{"compound": "SrIr2", "space_group": "Fd-3m", "method": "PBEsol", "DOS near EF (about ±0.2 eV) [states/eV per atom]": 1.017}
{"compound": "In2Al2O3S3", "space_group": "R3", "method": "PBE", "DOS near EF (about ±0.2 eV) [states/eV per atom]": 0.158}
{"compound": "δ-WN", "space_group": "P-6m2", "lab value": "WN (phase not stated): Young's modulus 390 GPa (single crystal)", "method": "PBEsol", "DOS near EF (about ±0.2 eV) [states/eV per atom]": 0.495, "average vF [10⁵ m/s]": 7.278, "G_Hill [GPa]": 182.3, "polycrystalline Young's modulus (Hill) [GPa]": 476.3, "C11 [GPa]": 696.3, "C12 [GPa]": 212.9}
{"compound": "ScTaBi2Cl2", "space_group": "P2/m", "method": "LDA", "DOS near EF (about ±0.2 eV) [states/eV per atom]": 0.526}
{"compound": "tetragonal PdO2", "space_group": "P42/mnm, #136", "method": "vdW-DF", "DOS near EF (about ±0.2 eV) [states/eV per atom]": 0.930}
{"compound": "orthorhombic CoB", "space_group": "Pnma, #62", "method": "PBE", "remark": "doubtful", "DOS near EF (about ±0.2 eV) [states/eV per atom]": 0.217}
{"compound": "monoclinic TiMoS4", "space_group": "P2/m, #10", "method": "LDA", "DOS near EF (about ±0.2 eV) [states/eV per atom]": 0.526}
{"compound": "trigonal HfWVC3", "space_group": "P3m1, #156", "method": "r2SCAN", "DOS near EF (about ±0.2 eV) [states/eV per atom]": 0.397}
{"compound": "rhombohedral ScGa3B3", "space_group": "R3m, #160", "method": "r2SCAN", "DOS near EF (about ±0.2 eV) [states/eV per atom]": 0.309}
{"compound": "rhombohedral CuSbTe2", "space_group": "R3m, #160", "system": "P = 4 GPa", "method": "PBE", "DOS near EF (about ±0.2 eV) [states/eV per atom]": 0.550, "average vF [10⁵ m/s]": 6.795}
{"compound": "tetragonal ordered W0.5Mo0.5Ge0.5Si1.5", "space_group": "P4mm, #99", "system": "ε_biax = -1% in the (001) plane", "method": "revTPSS", "DOS near EF (about ±0.2 eV) [states/eV per atom]": 0.116}
{"compound": "orthorhombic Mn2FePtZn4", "space_group": "Pmmm, #47", "method": "r2SCAN", "DOS near EF (about ±0.2 eV) [states/eV per atom]": 0.426, "spin polarization near the Fermi level [%]": -39.88, "maximum spin magnetic moment on a single atom [μ_B]": 3.770}
{"compound": "tetrataenite (NiFe)", "system": "ε_biax = -1.2% in the (001) plane", "lab value": "unstrained Fe0.5Ni0.5 (alloy, Fm-3m): ordered moment 2.54 μB (single crystal, for Fe, 300 K, disordered, neutron scattering)", "method": "LDA", "DOS near EF (about ±0.2 eV) [states/eV per atom]": 0.761, "average vF [10⁵ m/s]": 3.925, "spin polarization near the Fermi level [%]": -13.78, "maximum spin magnetic moment on a single atom [μ_B]": 2.355}
{"compound": "rhombohedral ordered Ge0.5Si0.5Sb", "space_group": "R3m, #160", "method": "SCAN", "remark": "doubtful", "DOS near EF (about ±0.2 eV) [states/eV per atom]": 0.061}
{"compound": "IrRhCo2", "space_group": "Cm", "system": "-1% uniaxial strain along [010]", "method": "TPSS", "DOS near EF (about ±0.2 eV) [states/eV per atom]": 1.415, "average vF [10⁵ m/s]": 3.015, "spin polarization near the Fermi level [%]": -2.43, "maximum spin magnetic moment on a single atom [μ_B]": 1.330}
{"compound": "cubic MgRh2Al", "space_group": "Fm-3m, #225", "method": "PW91", "DOS near EF (about ±0.2 eV) [states/eV per atom]": 0.297, "average vF [10⁵ m/s]": 7.897}
{"compound": "rhombohedral PbZnSe2", "space_group": "R-3m, #166", "method": "AM05", "DOS near EF (about ±0.2 eV) [states/eV per atom]": 0.030}
{"compound": "δ′-NbN", "method": "r2SCAN", "DOS near EF (about ±0.2 eV) [states/eV per atom]": 0.283}
{"compound": "tetragonal Al2CoCu", "space_group": "P4/mmm, #123", "method": "WC", "DOS near EF (about ±0.2 eV) [states/eV per atom]": 0.465, "average vF [10⁵ m/s]": 4.637, "spin polarization near the Fermi level [%]": 2.52, "maximum spin magnetic moment on a single atom [μ_B]": 0.270}
{"compound": "orthorhombic MoPtNiAl3", "space_group": "Amm2, #38", "method": "LDA", "DOS near EF (about ±0.2 eV) [states/eV per atom]": 0.652}
{"compound": "CoPd3Ge2Si2", "space_group": "Pm", "method": "LDA", "DOS near EF (about ±0.2 eV) [states/eV per atom]": 0.288}
{"compound": "trigonal Ag3In", "space_group": "P-3m1, #164", "system": "ε_biax = +2.4% in the (0001) plane", "method": "r2SCAN", "DOS near EF (about ±0.2 eV) [states/eV per atom]": 0.276, "mean in-plane stress (negative in compression) [GPa]": 2.821}
{"compound": "tetragonal BaPbO2S", "space_group": "P4/mmm, #123", "system": "P = 3 GPa", "method": "RPBE", "remark": "doubtful", "DOS near EF (about ±0.2 eV) [states/eV per atom]": 0.247}
{"compound": "trigonal LiAg2H6", "space_group": "P321, #150", "system": "ε_biax = +3% in the (10-10) plane", "method": "WC", "DOS near EF (about ±0.2 eV) [states/eV per atom]": 0.114}
{"compound": "rhombohedral AgSbV2O6", "space_group": "R3, #146", "method": "PBE", "DOS near EF (about ±0.2 eV) [states/eV per atom]": 0.636, "spin polarization near the Fermi level [%]": 100, "maximum spin magnetic moment on a single atom [μ_B]": 1.263}
{"compound": "θ-TaN", "system": "ε_biax = +3% in the (0001) plane", "method": "PBE", "DOS near EF (about ±0.2 eV) [states/eV per atom]": 0.040, "energy relative to the unstrained structure [meV atom⁻¹]": 44.76, "mean in-plane stress (negative in compression) [GPa]": 20.75}
{"compound": "hexagonal ordered W0.5Mo0.5Co3", "space_group": "P-6m2, #187", "system": "+1% [11-20] uniaxial strain", "method": "vdW-DF2", "DOS near EF (about ±0.2 eV) [states/eV per atom]": 0.707, "spin polarization near the Fermi level [%]": -16.07, "maximum spin magnetic moment on a single atom [μ_B]": 0.379}
{"compound": "monoclinic ordered CoNiGe0.5Si1.5", "space_group": "Pm, #6", "method": "r2SCAN", "DOS near EF (about ±0.2 eV) [states/eV per atom]": 0.339}
{"compound": "Ga4P3", "space_group": "R-3m", "method": "rev-vdW-DF2", "remark": "doubtful", "DOS near EF (about ±0.2 eV) [states/eV per atom]": 0.313}
{"compound": "orthorhombic TiTaWMo", "space_group": "Cmm2, #35", "system": "ε_biax = +0.8% in the (010) plane", "method": "PW91", "DOS near EF (about ±0.2 eV) [states/eV per atom]": 1.043}
{"compound": "HfZrCrN3", "space_group": "Imm2", "method": "PBE", "remark": "doubtful", "DOS near EF (about ±0.2 eV) [states/eV per atom]": 0.448}
{"compound": "tetragonal InSb", "space_group": "P4/mmm, #123", "method": "PBE+SOC", "DOS near EF (about ±0.2 eV) [states/eV per atom]": 0.544, "average vF [10⁵ m/s]": 10.27}